Relaxed structures from a DFT study of Cd on Al's site at the Al core of the 30° Shockley partial in AlSb (F-43m)

They can include metastable forms and reference structures, such as a clean host or a free molecule. Learned potentials proposed many of the starting structures, and made any amorphous part.

The defect in the perfect supercell (Al287CdSb288, net moment 0.6 μB), relaxed in r2SCAN:
576
Lattice="22.7057 -21.4071 0 22.7057 21.4071 0 0 0 17.4789" pbc="T T T"
Sb 22.706 -18.732 0.001
Al 25.227 -17.841 0.001
Sb 17.66 -15.161 0.001
Sb 25.225 -15.166 0.001
Al 20.184 -14.271 0.001
Al 27.747 -14.274 0.001
Sb 12.614 -11.595 0
Sb 20.182 -11.595 0.001
Sb 27.745 -11.599 0.002
Al 15.137 -10.704 0.001
Al 22.705 -10.704 0.001
Al 30.267 -10.706 -0.002
Sb 15.137 -8.027 0
Sb 22.703 -8.029 0
Sb 30.246 -8.03 0.015
Al 10.092 -7.135 0
Al 17.66 -7.136 0
Al 25.226 -7.138 0
Sb 10.092 -4.459 -0.001
Sb 17.661 -4.459 -0.001
Sb 25.23 -4.462 0
Al 5.045 -3.568 0
Al 12.615 -3.567 -0.001
Al 20.185 -3.569 0
Al 27.756 -3.573 -0.001
Sb 5.046 -0.892 0
Sb 12.615 -0.89 -0.001
Sb 20.185 -0.893 -0.001
Sb 27.754 -0.895 0
Sb 35.315 -0.871 0.014
Sb 42.891 -0.892 0
Al 0 -0.001 0.001
Al 7.568 0 0
Al 15.137 0.002 -0.001
Al 22.708 -0.001 -0.001
Al 30.278 -0.005 0
Al 37.844 0.001 0
Sb 7.568 2.675 0
Sb 15.137 2.679 -0.002
Sb 22.707 2.675 -0.001
Sb 30.275 2.673 0.001
Sb 37.845 2.68 0.002
Al 10.091 3.569 0
Al 25.23 3.567 0
Al 32.797 3.568 0.001
Al 40.368 3.57 0.001
Sb 10.091 6.244 -0.001
Sb 25.229 6.243 -0.001
Sb 32.797 6.245 0.001
Al 12.612 7.148 -0.001
Al 20.181 7.139 -0.001
Al 27.751 7.135 0
Al 35.32 7.135 0.001
Sb 27.752 9.811 0
Al 15.147 10.709 0.021
Al 22.703 10.706 0
Al 30.273 10.704 0
Sb 30.276 13.38 -0.001
Al 17.665 14.26 0.024
Al 25.229 14.272 -0.001
Sb 25.229 16.948 -0.001
Al 20.175 17.836 0
Sb 15.185 13.355 0.081
Al 21.444 -17.841 2.185
Sb 21.443 -15.164 2.186
Sb 29.013 -15.163 2.185
Al 16.399 -14.271 2.186
Al 23.965 -14.273 2.186
Sb 16.398 -11.594 2.186
Sb 23.963 -11.598 2.186
Sb 31.536 -11.593 2.182
Al 11.353 -10.704 2.185
Al 18.921 -10.704 2.186
Al 26.486 -10.706 2.186
Sb 11.354 -8.027 2.184
Sb 18.92 -8.027 2.185
Sb 26.474 -8.03 2.191
Sb 34.063 -8.023 2.177
Al 36.601 -7.151 2.199
Al 13.876 -7.135 2.184
Al 21.443 -7.137 2.185
Al 28.994 -7.14 2.193
Sb 6.308 -4.459 2.184
Sb 13.877 -4.459 2.184
Sb 21.446 -4.461 2.184
Sb 29.014 -4.462 2.186
Sb 36.581 -4.466 2.179
Al 8.83 -3.568 2.185
Al 16.399 -3.567 2.184
Al 23.97 -3.57 2.184
Al 31.543 -3.576 2.177
Al 39.102 -3.575 2.179
Sb 1.264 -0.891 2.186
Sb 8.831 -0.892 2.185
Sb 16.399 -0.891 2.183
Sb 23.969 -0.894 2.184
Sb 31.537 -0.896 2.186
Sb 39.105 -0.895 2.184
Al 3.785 0.001 2.185
Al 11.353 0 2.185
Al 18.923 -0.001 2.183
Al 26.493 -0.003 2.184
Al 34.055 0.012 2.193
Al 41.626 -0.002 2.184
Sb 3.785 2.676 2.185
Sb 11.353 2.676 2.185
Sb 18.923 2.675 2.182
Sb 26.491 2.674 2.184
Sb 34.056 2.687 2.19
Sb 41.627 2.675 2.186
Al 6.307 3.569 2.185
Al 13.875 3.57 2.184
Al 21.445 3.568 2.184
Al 29.014 3.566 2.185
Al 36.582 3.569 2.187
Sb 13.875 6.245 2.182
Sb 21.445 6.244 2.183
Sb 29.013 6.242 2.185
Sb 36.581 6.246 2.187
Al 8.83 7.138 2.183
Al 16.404 7.123 2.192
Al 23.967 7.136 2.184
Al 31.535 7.136 2.186
Sb 16.407 9.791 2.196
Sb 23.968 9.812 2.183
Sb 31.536 9.812 2.185
Al 11.355 10.709 2.179
Al 18.922 10.705 2.187
Al 26.49 10.704 2.185
Sb 18.951 13.381 2.199
Sb 26.493 13.38 2.183
Al 21.463 14.272 2.194
Al 29.014 14.272 2.184
Sb 21.447 16.948 2.184
Al 23.967 17.84 2.185
Sb 22.706 -18.732 4.37
Al 25.228 -17.839 4.37
Sb 17.659 -15.164 4.371
Sb 25.228 -15.164 4.37
Al 20.182 -14.273 4.371
Al 27.751 -14.271 4.369
Sb 12.614 -11.594 4.37
Sb 20.18 -11.596 4.371
Sb 27.751 -11.596 4.37
Al 15.136 -10.703 4.37
Al 22.703 -10.705 4.371
Al 30.275 -10.704 4.368
Sb 15.136 -8.027 4.369
Sb 22.699 -8.029 4.372
Sb 30.273 -8.028 4.369
Al 10.093 -7.135 4.369
Al 17.658 -7.135 4.369
Al 25.22 -7.137 4.374
Al 32.801 -7.142 4.362
Sb 10.093 -4.459 4.369
Sb 17.66 -4.459 4.369
Sb 25.229 -4.461 4.37
Sb 32.8 -4.463 4.368
Sb 40.366 -4.461 4.368
Al 5.047 -3.567 4.37
Al 12.615 -3.567 4.369
Al 20.184 -3.569 4.369
Al 27.754 -3.57 4.369
Al 35.326 -3.573 4.363
Sb 5.047 -0.891 4.37
Sb 12.615 -0.891 4.369
Sb 20.185 -0.894 4.367
Sb 27.752 -0.894 4.37
Sb 35.32 -0.893 4.37
Sb 42.889 -0.893 4.369
Al -0.001 -0.001 4.37
Al 7.569 0.001 4.37
Al 15.138 0.001 4.369
Al 22.708 -0.001 4.368
Al 30.276 -0.004 4.37
Al 37.843 -0.004 4.369
Sb 7.569 2.677 4.369
Sb 15.138 2.676 4.369
Sb 22.707 2.675 4.368
Sb 30.274 2.674 4.371
Sb 37.843 2.675 4.371
Al 10.092 3.57 4.369
Al 17.663 3.56 4.371
Al 25.23 3.567 4.369
Al 32.795 3.572 4.375
Al 40.365 3.566 4.37
Sb 10.092 6.246 4.369
Sb 17.666 6.233 4.374
Sb 25.23 6.243 4.368
Sb 32.796 6.248 4.372
Al 12.615 7.139 4.368
Al 20.186 7.134 4.37
Al 27.752 7.135 4.37
Al 35.319 7.136 4.371
Sb 12.615 9.815 4.367
Sb 20.188 9.81 4.37
Sb 27.753 9.811 4.369
Al 15.141 10.703 4.37
Al 22.709 10.703 4.371
Al 30.274 10.705 4.369
Sb 15.141 13.378 4.389
Sb 22.722 13.379 4.376
Sb 30.278 13.381 4.368
Al 17.664 14.268 4.37
Al 25.239 14.273 4.373
Sb 25.231 16.948 4.37
Al 20.182 17.836 4.369
Al 21.444 -17.84 6.555
Sb 21.444 -15.164 6.555
Sb 29.013 -15.162 6.554
Al 16.398 -14.272 6.555
Al 23.967 -14.272 6.555
Sb 16.397 -11.596 6.555
Sb 23.966 -11.596 6.555
Sb 31.536 -11.593 6.554
Al 11.352 -10.703 6.555
Al 18.919 -10.704 6.555
Al 26.489 -10.704 6.555
Sb 11.353 -8.026 6.554
Sb 18.916 -8.028 6.555
Sb 26.488 -8.028 6.554
Sb 34.057 -8.025 6.554
Al 13.876 -7.135 6.555
Al 21.437 -7.136 6.555
Al 29.014 -7.139 6.554
Al 36.583 -7.138 6.554
Sb 6.31 -4.458 6.554
Sb 13.876 -4.459 6.554
Sb 21.444 -4.46 6.554
Sb 29.015 -4.462 6.554
Sb 36.58 -4.459 6.555
Al 8.831 -3.567 6.554
Al 16.399 -3.568 6.554
Al 23.968 -3.568 6.554
Al 31.54 -3.574 6.555
Al 39.104 -3.573 6.555
Sb 1.262 -0.892 6.554
Sb 8.832 -0.891 6.554
Sb 16.399 -0.892 6.554
Sb 23.967 -0.893 6.554
Sb 31.537 -0.895 6.555
Sb 39.104 -0.894 6.555
Al 3.784 0.001 6.554
Al 11.354 0.002 6.554
Al 18.924 -0.006 6.554
Al 26.49 -0.001 6.554
Al 34.06 -0.004 6.555
Al 41.626 -0.003 6.555
Sb 3.785 2.676 6.554
Sb 11.354 2.678 6.554
Sb 18.926 2.668 6.554
Sb 26.49 2.675 6.555
Sb 34.058 2.675 6.555
Sb 41.627 2.674 6.555
Al 6.307 3.569 6.554
Al 13.877 3.57 6.554
Al 21.447 3.565 6.554
Al 29.013 3.566 6.555
Al 36.581 3.566 6.555
Sb 13.876 6.245 6.554
Sb 21.449 6.241 6.554
Sb 29.013 6.243 6.555
Sb 36.581 6.243 6.555
Al 8.831 7.138 6.554
Al 16.401 7.132 6.554
Al 23.97 7.134 6.555
Al 31.533 7.14 6.555
Sb 16.402 9.807 6.554
Sb 23.972 9.809 6.554
Sb 31.535 9.815 6.555
Al 11.355 10.706 6.554
Al 18.923 10.703 6.554
Al 26.493 10.703 6.555
Sb 18.93 13.38 6.554
Sb 26.503 13.379 6.554
Al 21.45 14.271 6.554
Al 29.021 14.273 6.555
Sb 21.446 16.948 6.554
Al 23.968 17.839 6.555
Sb 22.706 -18.732 8.739
Al 25.228 -17.839 8.739
Sb 17.659 -15.164 8.739
Sb 25.228 -15.164 8.739
Al 20.182 -14.273 8.739
Al 27.751 -14.271 8.74
Sb 12.614 -11.594 8.74
Sb 20.18 -11.596 8.739
Sb 27.751 -11.596 8.739
Al 15.136 -10.703 8.74
Al 22.703 -10.705 8.739
Al 30.275 -10.703 8.74
Sb 15.136 -8.027 8.74
Sb 22.699 -8.029 8.737
Sb 30.273 -8.027 8.74
Al 10.093 -7.135 8.74
Al 17.658 -7.135 8.74
Al 25.22 -7.137 8.735
Al 32.801 -7.141 8.746
Sb 10.092 -4.459 8.739
Sb 17.66 -4.459 8.739
Sb 25.229 -4.461 8.738
Sb 32.799 -4.462 8.742
Sb 40.365 -4.461 8.741
Al 5.047 -3.567 8.739
Al 12.615 -3.567 8.739
Al 20.184 -3.57 8.74
Al 27.754 -3.57 8.739
Al 35.325 -3.574 8.746
Sb 5.047 -0.891 8.739
Sb 12.615 -0.891 8.739
Sb 20.185 -0.894 8.74
Sb 27.752 -0.894 8.739
Sb 35.319 -0.893 8.74
Sb 42.889 -0.893 8.74
Al -0.001 -0.001 8.74
Al 7.569 0.001 8.739
Al 15.138 0 8.739
Al 22.708 -0.001 8.74
Al 30.275 -0.004 8.74
Al 37.843 -0.004 8.741
Sb 7.569 2.677 8.739
Sb 15.138 2.676 8.739
Sb 22.707 2.674 8.74
Sb 30.274 2.674 8.74
Sb 37.843 2.675 8.74
Al 10.092 3.57 8.739
Al 17.663 3.56 8.736
Al 25.23 3.567 8.741
Al 32.795 3.572 8.736
Al 40.365 3.566 8.74
Sb 10.092 6.246 8.739
Sb 17.666 6.233 8.733
Sb 25.23 6.243 8.741
Sb 32.796 6.248 8.739
Al 12.615 7.139 8.739
Al 20.186 7.134 8.737
Al 27.752 7.135 8.741
Al 35.319 7.136 8.739
Sb 12.615 9.815 8.741
Sb 20.188 9.809 8.737
Sb 27.753 9.811 8.741
Al 15.141 10.702 8.738
Al 22.709 10.703 8.738
Al 30.274 10.705 8.741
Sb 15.141 13.378 8.719
Sb 22.723 13.379 8.732
Sb 30.278 13.381 8.741
Al 17.664 14.268 8.738
Al 25.24 14.273 8.736
Sb 25.231 16.948 8.739
Al 20.182 17.836 8.74
Al 21.444 -17.841 10.924
Sb 21.442 -15.164 10.924
Sb 29.013 -15.163 10.924
Al 16.399 -14.271 10.924
Al 23.965 -14.273 10.924
Sb 16.398 -11.594 10.924
Sb 23.963 -11.598 10.923
Sb 31.536 -11.594 10.926
Al 11.352 -10.704 10.925
Al 18.921 -10.704 10.924
Al 26.485 -10.706 10.923
Sb 11.354 -8.027 10.925
Sb 18.92 -8.027 10.924
Sb 26.474 -8.03 10.918
Sb 34.063 -8.023 10.932
Al 36.601 -7.153 10.909
Al 13.876 -7.135 10.925
Al 21.443 -7.137 10.924
Al 28.994 -7.139 10.916
Sb 6.308 -4.459 10.924
Sb 13.876 -4.459 10.924
Sb 21.445 -4.461 10.924
Sb 29.014 -4.462 10.923
Sb 36.581 -4.467 10.931
Al 8.83 -3.568 10.924
Al 16.399 -3.567 10.925
Al 23.969 -3.57 10.925
Al 31.542 -3.576 10.932
Al 39.102 -3.575 10.93
Sb 1.264 -0.891 10.924
Sb 8.831 -0.892 10.924
Sb 16.399 -0.891 10.924
Sb 23.969 -0.894 10.924
Sb 31.537 -0.896 10.924
Sb 39.104 -0.895 10.925
Al 3.785 0.001 10.924
Al 11.353 0 10.923
Al 18.923 -0.001 10.925
Al 26.493 -0.003 10.925
Al 34.055 0.011 10.917
Al 41.626 -0.002 10.926
Sb 3.785 2.676 10.924
Sb 11.353 2.676 10.923
Sb 18.923 2.675 10.925
Sb 26.491 2.674 10.925
Sb 34.056 2.687 10.92
Sb 41.627 2.675 10.924
Al 6.307 3.569 10.924
Al 13.875 3.57 10.924
Al 21.445 3.568 10.924
Al 29.014 3.566 10.925
Al 36.582 3.569 10.923
Sb 13.875 6.245 10.925
Sb 21.445 6.244 10.925
Sb 29.013 6.242 10.925
Sb 36.581 6.246 10.924
Al 8.83 7.138 10.925
Al 16.404 7.123 10.915
Al 23.967 7.137 10.925
Al 31.535 7.136 10.925
Sb 16.407 9.791 10.911
Sb 23.968 9.812 10.925
Sb 31.536 9.812 10.925
Al 11.355 10.708 10.929
Al 18.922 10.704 10.92
Al 26.49 10.704 10.925
Sb 18.951 13.38 10.908
Sb 26.493 13.38 10.925
Al 21.463 14.272 10.914
Al 29.014 14.272 10.925
Sb 21.447 16.949 10.925
Al 23.967 17.84 10.924
Sb 15.184 13.354 13.028
Sb 22.706 -18.732 13.109
Al 25.227 -17.841 13.108
Sb 17.66 -15.161 13.109
Sb 25.225 -15.165 13.108
Al 20.183 -14.271 13.109
Al 27.747 -14.274 13.108
Sb 12.614 -11.595 13.11
Sb 20.182 -11.595 13.109
Sb 27.745 -11.599 13.107
Al 15.137 -10.704 13.11
Al 22.705 -10.704 13.109
Al 30.267 -10.706 13.11
Sb 15.137 -8.027 13.109
Sb 22.702 -8.029 13.109
Sb 30.246 -8.03 13.094
Al 32.772 -7.156 13.117
Al 10.092 -7.135 13.11
Al 17.66 -7.136 13.109
Al 25.225 -7.138 13.109
Sb 10.092 -4.459 13.109
Sb 17.661 -4.459 13.109
Sb 25.23 -4.462 13.109
Sb 32.806 -4.469 13.112
Sb 40.363 -4.464 13.115
Al 5.045 -3.568 13.109
Al 12.615 -3.567 13.109
Al 20.185 -3.569 13.109
Al 27.755 -3.572 13.11
Al 35.327 -3.55 13.117
Sb 5.046 -0.892 13.109
Sb 12.615 -0.89 13.109
Sb 20.185 -0.893 13.109
Sb 27.754 -0.895 13.109
Sb 35.315 -0.87 13.097
Sb 42.891 -0.892 13.109
Al 0 -0.001 13.108
Al 7.568 0 13.108
Al 15.137 0.002 13.109
Al 22.708 -0.001 13.109
Al 30.278 -0.005 13.11
Al 37.844 0.001 13.11
Sb 7.568 2.675 13.109
Sb 15.137 2.678 13.109
Sb 22.707 2.675 13.109
Sb 30.275 2.673 13.11
Sb 37.844 2.68 13.108
Al 10.091 3.569 13.108
Al 17.661 3.569 13.11
Al 25.23 3.567 13.11
Al 32.797 3.568 13.11
Al 40.367 3.57 13.109
Sb 10.091 6.244 13.109
Sb 17.659 6.244 13.11
Sb 25.229 6.243 13.11
Sb 32.797 6.245 13.11
Al 12.612 7.147 13.109
Al 20.181 7.139 13.108
Al 27.751 7.135 13.11
Al 35.32 7.135 13.11
Sb 12.615 9.822 13.115
Sb 20.181 9.815 13.11
Sb 27.752 9.812 13.11
Al 15.147 10.709 13.085
Al 22.703 10.706 13.109
Al 30.273 10.704 13.11
Sb 22.708 13.382 13.11
Sb 30.276 13.38 13.11
Al 17.665 14.258 13.082
Al 25.229 14.272 13.11
Sb 25.229 16.948 13.109
Al 20.175 17.836 13.109
Al 21.451 -17.832 15.294
Sb 21.447 -15.158 15.294
Sb 29 -15.177 15.294
Al 16.399 -14.272 15.294
Al 23.969 -14.269 15.294
Sb 16.398 -11.595 15.294
Sb 23.966 -11.595 15.294
Sb 31.512 -11.623 15.294
Al 11.352 -10.704 15.294
Al 18.921 -10.704 15.294
Al 26.489 -10.704 15.294
Al 34.021 -10.706 15.293
Sb 33.963 -8.062 15.294
Sb 11.354 -8.027 15.294
Sb 18.92 -8.028 15.294
Sb 26.485 -8.029 15.294
Al 13.876 -7.136 15.294
Al 21.443 -7.137 15.294
Al 29.01 -7.142 15.294
Cd 36.575 -7.142 15.293
Sb 6.308 -4.459 15.294
Sb 13.877 -4.459 15.293
Sb 21.446 -4.461 15.294
Sb 29.017 -4.464 15.294
Sb 36.591 -4.355 15.296
Al 8.83 -3.567 15.294
Al 16.399 -3.568 15.294
Al 23.97 -3.57 15.294
Al 31.545 -3.578 15.294
Al 39.101 -3.538 15.295
Sb 1.26 -0.894 15.294
Sb 8.831 -0.891 15.293
Sb 16.399 -0.891 15.293
Sb 23.969 -0.894 15.294
Sb 31.539 -0.897 15.294
Sb 39.125 -0.862 15.294
Al 3.781 -0.004 15.294
Al 11.353 0.002 15.293
Al 18.923 -0.001 15.293
Al 26.493 -0.003 15.294
Al 34.061 -0.002 15.295
Al 41.641 0.017 15.294
Sb 3.779 2.67 15.294
Sb 11.353 2.678 15.293
Sb 18.923 2.675 15.293
Sb 26.491 2.674 15.294
Sb 34.059 2.678 15.295
Sb 41.636 2.691 15.294
Al 6.3 3.559 15.294
Al 13.875 3.574 15.293
Al 21.445 3.569 15.293
Al 29.014 3.566 15.294
Al 36.582 3.566 15.295
Sb 21.444 6.245 15.293
Sb 29.013 6.243 15.294
Sb 36.582 6.244 15.295
Sb 13.875 6.25 15.293
Al 8.814 7.119 15.294
Al 16.397 7.149 15.293
Al 23.966 7.137 15.294
Al 31.535 7.136 15.295
Sb 16.39 9.824 15.293
Sb 23.966 9.813 15.294
Sb 31.536 9.813 15.294
Al 18.913 10.712 15.293
Al 26.489 10.704 15.294
Sb 18.912 13.386 15.293
Sb 26.493 13.38 15.294
Al 21.434 14.269 15.294
Al 29.014 14.272 15.294
Sb 21.442 16.946 15.294
Al 23.963 17.837 15.294
Al 32.772 -7.156 17.47
Sb 32.807 -4.47 17.477
Sb 40.363 -4.463 17.474
Al 35.327 -3.55 17.473
Al 17.661 3.569 17.476
Sb 17.659 6.245 17.476
Sb 12.615 9.822 17.471
Sb 20.181 9.815 17.477
Sb 22.708 13.382 17.477
